Computed values

Cs2SeSnTe3Zn [Cm] by r²SCAN => V/N 37.7 A^3/atom
CN3S3Sc8 [R-3m], neutral native nitrogen interstitial (N_i), 30-atom supercell, referenced to the pure elements by GGA-PBEsol => energy of formation -2.91 eV
In7Te10 (indium telluride) [R32], bismuth dopant on an indium site (Bi_In) (site 3 of 3), substitution level 1/14 by r²SCAN => substitution energy 1.09 eV
Pd-Zn compound PdZn5 [Amm2], (110) slab, thickness t = 7.0 Å by r²SCAN => workfunction 4.54 eV
Rb2In2SeS3 [Pm] by GGA-PBEsol => ΔHf -0.88 eV atom⁻¹
Cu-Al compound Cu2Al5 [I4/mmm], (110) slab, thickness t = 9.9 Å by r²SCAN => surface formation energy 1.21 J/m²
Rh2O3(II)-type ferric oxide, (100) slab, thickness t = 13.8 Å by GGA-PBEsol => D(E) averaged from about 0.2 eV below to about 0.2 eV above EF 0.691 states/eV per atom, spin polarization ratio near the Fermi energy -91.18 %, maximum local spin moment 2.367 μB
B2NP [R3m] by PET-MAD-S 1.6 (machine-learned potential) => K0 226 GPa
CdO4SiZn [Cm] by r²SCAN => lattice parameter along the a axis 10.41 Å, lattice constant b 5.654 Å, c 6.200 Å
Ba2SbTe5 [I4mm], tin dopant on an antimony site (Sn_Sb), substitution level 1/4 by GGA-PBEsol (remark: doubtful) => substitution energy -0.30 eV
Y3AuZn2 [P4/mmm], (110) surface, 7.5 Å film by r²SCAN => D(E) averaged from about 0.2 eV below to about 0.2 eV above EF 0.877 states/eV per atom
cubic perovskite strontium metasilicate, erbium dopant on a strontium site (Er_Sr), substitution level 1/8 by GGA-PBEsol => lattice parameter along the a axis 3.656 Å, average nearest-neighbor distance at the 12-coordinate dopant site 2.551 Å, change in average atomic volume 0.334 %